Computed values

When the (001) surface of Ti2Ge (P4/nmm) (14.2 Å film) is calculated with MACE-MPA-0 (machine-learned potential), the surface energy is 1.55 J/m².
We ran optB88-vdW on the (1 1 0) surface plane of YScRuAg (P4mm, #99) (thickness t = 9.3 Å) (remark: doubtful: it includes the strain energy of another functional's geometry) and found that its surface energy is 1.51 J/m².
We ran r²SCAN on the (1 0 0) surface plane of Ta3Al2 (P4/mbm, #127) (thickness t = 10.4 Å) and found that its surface energy is 2.89 J/m².
We ran r²SCAN on the (0 1 0) surface plane of AuAg4Sn (Amm2, #38) (thickness t = 9.2 Å) and found that its surface energy is 0.81 J/m².
We ran GGA-PBEsol on the (11-20) surface of Ba2SnTe3 (P-3m1) (9.5 Å film) and found that its surface energy is 0.41 J/m².
When the (0 0 1) surface plane of IrNi2 (I4/mmm, #139) (thickness t = 20.6 Å) is calculated with PET-OMAD-S (machine-learned potential), the surface energy is 2.27 J/m².
We ran PET-OMat-S (machine-learned potential) on the (010) surface of Ca3FeN3 (Cmcm) (9.9 Å film) and found that its surface energy is 0.55 J/m².
We ran r²SCAN on the (1 1 0) surface plane of Au4GeBi2 (P2_1/m, #11) (thickness t = 9.0 Å) (remark: doubtful: it includes the strain energy of another functional's geometry) and found that its surface energy is 0.35 J/m².